First-principles data

With rev-vdW-DF2, we obtain for Al(CH3)2Cp adsorbed on Al/Sc-terminated Al3Sc(111) (remark: this method missed its lab check on binding energies) an adsorption free energy in the harmonic approximation at 200 °C and 10 Pa of 0.03 eV, an adsorption free energy in the harmonic approximation at 300 °C and 10 Pa of 0.32 eV and an adsorption free energy in the harmonic approximation at 400 °C and 10 Pa of 0.60 eV.
With r2SCAN+rVV10//rev-vdW-DF2, we obtain for MoCl4 adsorbed on Mo(111) (remark: the same calculation in rev-vdW-DF2 missed its lab check on binding energies; some starts fell apart, so it may be short-lived) an adsorption free energy in the harmonic approximation at 200 °C and 10 Pa of -4.40 eV, an adsorption free energy in the harmonic approximation at 300 °C and 10 Pa of -4.12 eV and an adsorption free energy in the harmonic approximation at 400 °C and 10 Pa of -3.83 eV.
Calculations on SiF<sub>3</sub>I adsorbate on the silicon-terminated (112) face of tetragonal-phase WSi<sub>2</sub> with rev-vdW-DF2 (remark: this method missed its lab check on binding energies) yield an adsorption free energy in the harmonic approximation at 200 °C and 10 Pa of 0.85 eV, an adsorption free energy in the harmonic approximation at 300 °C and 10 Pa of 1.09 eV and an adsorption free energy in the harmonic approximation at 400 °C and 10 Pa of 1.33 eV.
With optB88-vdW//rev-vdW-DF2, we obtain for H2O adsorbed on Si-terminated Mo5Si3(110) (remark: the same calculation in rev-vdW-DF2 missed its lab check on binding energies) an adsorption free energy in the harmonic approximation at 200 °C and 10 Pa of 0.63 eV, an adsorption free energy in the harmonic approximation at 300 °C and 10 Pa of 0.85 eV and an adsorption free energy in the harmonic approximation at 400 °C and 10 Pa of 1.06 eV.
Calculations on AlHCl2 adsorbed on Rh(111) with RPBE//rev-vdW-DF2 (remark: the same calculation in rev-vdW-DF2 missed its lab check on binding energies) yield an adsorption free energy in the harmonic approximation at 200 °C and 10 Pa of -0.68 eV, an adsorption free energy in the harmonic approximation at 300 °C and 10 Pa of -0.44 eV and an adsorption free energy in the harmonic approximation at 400 °C and 10 Pa of -0.19 eV.
With r2SCAN+rVV10//rev-vdW-DF2, we obtain for atomic Cl adsorbed on Mo/N-terminated β-Mo2N(001) (remark: the same calculation in rev-vdW-DF2 missed its lab check on binding energies) an adsorption free energy in the harmonic approximation at 200 °C and 10 Pa of -3.41 eV, an adsorption free energy in the harmonic approximation at 300 °C and 10 Pa of -3.20 eV and an adsorption free energy in the harmonic approximation at 400 °C and 10 Pa of -3.00 eV.
Calculations on HCHO* on Ru(10-11) with rev-vdW-DF2 (remark: this method missed its lab check on binding energies) yield an adsorption free energy in the harmonic approximation at 200 °C and 10 Pa of -0.67 eV, an adsorption free energy in the harmonic approximation at 300 °C and 10 Pa of -0.40 eV and an adsorption free energy in the harmonic approximation at 400 °C and 10 Pa of -0.14 eV.
Calculations on SiH<sub>3</sub>CH<sub>2</sub>CHCH<sub>2</sub>* on the Ni-terminated δ-Ni<sub>2</sub>Si(100) surface (axes b < a < c) with r2SCAN+rVV10//rev-vdW-DF2 (remark: the same calculation in rev-vdW-DF2 missed its lab check on binding energies) yield an adsorption free energy in the harmonic approximation at 200 °C and 10 Pa of -1.72 eV, an adsorption free energy in the harmonic approximation at 300 °C and 10 Pa of -1.42 eV and an adsorption free energy in the harmonic approximation at 400 °C and 10 Pa of -1.12 eV.
With r2SCAN+rVV10//rev-vdW-DF2, we obtain for PH3 adsorbed on Ru/Si-terminated CsCl-type RuSi(110) (remark: the same calculation in rev-vdW-DF2 missed its lab check on binding energies; some starts fell apart, so it may be short-lived) an adsorption free energy in the harmonic approximation at 200 °C and 10 Pa of -0.44 eV, an adsorption free energy in the harmonic approximation at 300 °C and 10 Pa of -0.21 eV and an adsorption free energy in the harmonic approximation at 400 °C and 10 Pa of 0.01 eV.
Calculations on cyclo[CH2CH2CH2CHCH] adsorbed on Si/Ti-terminated C54-TiSi2(131) (axes a < b < c) with rev-vdW-DF2 (remark: this method missed its lab check on binding energies) yield an adsorption free energy in the harmonic approximation at 200 °C and 10 Pa of 0.11 eV, an adsorption free energy in the harmonic approximation at 300 °C and 10 Pa of 0.40 eV and an adsorption free energy in the harmonic approximation at 400 °C and 10 Pa of 0.68 eV.
With rev-vdW-DF2, we obtain for the C<sub>2</sub>H<sub>6</sub>/TiSi(210) adsorption system (Si-terminated surface, crystal axes chosen so that b < c < a) (remark: this method missed its lab check on binding energies) an adsorption free energy in the harmonic approximation at 200 °C and 10 Pa of 0.68 eV, an adsorption free energy in the harmonic approximation at 300 °C and 10 Pa of 0.89 eV and an adsorption free energy in the harmonic approximation at 400 °C and 10 Pa of 1.09 eV.
Calculations on Hdmap adsorbed on Al/Ni-terminated NiAl(110) (Hdmap: 1-dimethylamino-2-propanol) with rev-vdW-DF2 (remark: this method missed its lab check on binding energies) yield an adsorption free energy in the harmonic approximation at 200 °C and 10 Pa of 0.24 eV, an adsorption free energy in the harmonic approximation at 300 °C and 10 Pa of 0.51 eV and an adsorption free energy in the harmonic approximation at 400 °C and 10 Pa of 0.78 eV.
With RPBE//rev-vdW-DF2, we obtain for AlHCl2 adsorbed on Al/Co-terminated CoAl(110) (remark: the same calculation in rev-vdW-DF2 missed its lab check on binding energies) an adsorption free energy in the harmonic approximation at 200 °C and 10 Pa of -0.74 eV, an adsorption free energy in the harmonic approximation at 300 °C and 10 Pa of -0.50 eV and an adsorption free energy in the harmonic approximation at 400 °C and 10 Pa of -0.25 eV.
Calculations on surface-bound CO<sub>2</sub> on IrSi (011) in the b < a < c axis setting, Si-terminated with r2SCAN+rVV10//rev-vdW-DF2 (remark: the same calculation in rev-vdW-DF2 missed its lab check on binding energies) yield an adsorption free energy in the harmonic approximation at 200 °C and 10 Pa of -0.05 eV, an adsorption free energy in the harmonic approximation at 300 °C and 10 Pa of 0.20 eV and an adsorption free energy in the harmonic approximation at 400 °C and 10 Pa of 0.44 eV.
With rev-vdW-DF2, we obtain for HBr adsorbed on Si-terminated ZrSi2(021) (axes c < a < b) (remark: this method missed its lab check on binding energies; some starts fell apart, so it may be short-lived) an adsorption free energy in the harmonic approximation at 200 °C and 10 Pa of 0.73 eV, an adsorption free energy in the harmonic approximation at 300 °C and 10 Pa of 0.94 eV and an adsorption free energy in the harmonic approximation at 400 °C and 10 Pa of 1.15 eV.
Calculations on CH<sub>3</sub>CCH on Si-terminated Mo<sub>3</sub>Si(110) with RPBE//rev-vdW-DF2 (remark: the same calculation in rev-vdW-DF2 missed its lab check on binding energies) yield an adsorption free energy in the harmonic approximation at 200 °C and 10 Pa of -0.06 eV, an adsorption free energy in the harmonic approximation at 300 °C and 10 Pa of 0.21 eV and an adsorption free energy in the harmonic approximation at 400 °C and 10 Pa of 0.47 eV.
Calculations on SiBr<sub>3</sub>Cl on Si-terminated h-MoSi<sub>2</sub>(10-11) with r2SCAN+rVV10//rev-vdW-DF2 (remark: the same calculation in rev-vdW-DF2 missed its lab check on binding energies) yield an adsorption free energy in the harmonic approximation at 200 °C and 10 Pa of 0.77 eV, an adsorption free energy in the harmonic approximation at 300 °C and 10 Pa of 1.03 eV and an adsorption free energy in the harmonic approximation at 400 °C and 10 Pa of 1.29 eV.
With rev-vdW-DF2, we obtain for CH<sub>3</sub>CH<sub>2</sub>CH<sub>3</sub> on Al-terminated Al<sub>3</sub>Ta(110) (remark: this method missed its lab check on binding energies) an adsorption free energy in the harmonic approximation at 200 °C and 10 Pa of 0.77 eV, an adsorption free energy in the harmonic approximation at 300 °C and 10 Pa of 0.97 eV and an adsorption free energy in the harmonic approximation at 400 °C and 10 Pa of 1.18 eV.
Calculations on AlF<sub>2</sub>I on Al-terminated Al<sub>3</sub>Ti(110) with rev-vdW-DF2 (remark: this method missed its lab check on binding energies) yield an adsorption free energy in the harmonic approximation at 200 °C and 10 Pa of -0.92 eV, an adsorption free energy in the harmonic approximation at 300 °C and 10 Pa of -0.65 eV and an adsorption free energy in the harmonic approximation at 400 °C and 10 Pa of -0.38 eV.
Calculations on adsorbed SiH<sub>2</sub>Cl<sub>2</sub> on Ni–Si-terminated NiSi(010) (lattice constants ordered b < a < c) with optB88-vdW//rev-vdW-DF2 (remark: the same calculation in rev-vdW-DF2 missed its lab check on binding energies) yield an adsorption free energy in the harmonic approximation at 200 °C and 10 Pa of 0.38 eV, an adsorption free energy in the harmonic approximation at 300 °C and 10 Pa of 0.64 eV and an adsorption free energy in the harmonic approximation at 400 °C and 10 Pa of 0.89 eV.
With optB88-vdW//rev-vdW-DF2, we obtain for Cu(hfac)(vtms) adsorbed on Cu(111) (hfac: hexafluoroacetylacetonate, vtms: vinyltrimethylsilane, SiC5H12) (remark: the same calculation in rev-vdW-DF2 missed its lab check on binding energies) an adsorption free energy in the harmonic approximation at 200 °C and 10 Pa of -0.22 eV, an adsorption free energy in the harmonic approximation at 300 °C and 10 Pa of 0.06 eV and an adsorption free energy in the harmonic approximation at 400 °C and 10 Pa of 0.33 eV.
Calculations on Al(CH3)F2 adsorbed on W(110) with r2SCAN+rVV10//rev-vdW-DF2 (remark: the same calculation in rev-vdW-DF2 missed its lab check on binding energies; some starts fell apart, so it may be short-lived) yield an adsorption free energy in the harmonic approximation at 200 °C and 10 Pa of -0.92 eV, an adsorption free energy in the harmonic approximation at 300 °C and 10 Pa of -0.66 eV and an adsorption free energy in the harmonic approximation at 400 °C and 10 Pa of -0.40 eV.
Calculations on AlHBr<sub>2</sub> on Al-terminated γ-TiAl(110) with rev-vdW-DF2 (remark: this method missed its lab check on binding energies) yield an adsorption free energy in the harmonic approximation at 200 °C and 10 Pa of -0.76 eV, an adsorption free energy in the harmonic approximation at 300 °C and 10 Pa of -0.50 eV and an adsorption free energy in the harmonic approximation at 400 °C and 10 Pa of -0.23 eV.
Calculations on HCHO adsorbed on Ir(111) with r2SCAN+rVV10//rev-vdW-DF2 (remark: the same calculation in rev-vdW-DF2 missed its lab check on binding energies; some starts fell apart, so it may be short-lived) yield an adsorption free energy in the harmonic approximation at 200 °C and 10 Pa of 0.01 eV, an adsorption free energy in the harmonic approximation at 300 °C and 10 Pa of 0.28 eV and an adsorption free energy in the harmonic approximation at 400 °C and 10 Pa of 0.54 eV.